Calculated properties

a-InGaZnO<sub>4</sub>, O atom (bonded to 1 In and 2 Ga; 2.86 Å from the defect) at interstitial H (charge -1; as H on metal; nearest metals Ga at 1.7 Å, Zn at 1.8 Å, Ga at 2.9 Å, Zn at 2.9 Å and Ga at 3.2 Å); HSE06 on r2SCAN geometries (remark: such values missed their lab check; a learned potential made the glass; usually not the lowest form at this charge); ¹⁷O C_Q: 5.23 MHz